| Compound | Symmetry | Case | Functional | Remark | Result |
|---|---|---|---|---|---|
| beta-Si3N4 | - | C interstitial, in the lowest form on its migration path | PBEsol | not checked against measurements | algebraically smallest eigenvalue of Pij, the elastic dipole tensor, in the -2 charge state with EF at the valence-band edge (positive if the crystal expands) -4.8 eV; second-largest principal value of the elastic dipole tensor Pij at q = -2 with the Fermi level at the valence band edge (positive sign for expansion) 21.2 eV; highest principal component of the elastic dipole tensor, P_max (charge state -2, Fermi level at the valence band maximum, positive for expansion of the host) 24.6 eV |
| zinc-blende GaAs | #216 | N–vacancy complex (N(As)–V(As)), in its lowest form at each charge | HSE06 | - | algebraically smallest eigenvalue of Pij, the elastic dipole tensor, in the -1 charge state with EF at the valence-band edge (positive if the crystal expands) -29.7 eV; second-largest principal value of the elastic dipole tensor Pij at q = -1 with the Fermi level at the valence band edge (positive sign for expansion) -28.1 eV; highest principal component of the elastic dipole tensor, P_max (charge state -1, Fermi level at the valence band maximum, positive for expansion of the host) -13.9 eV |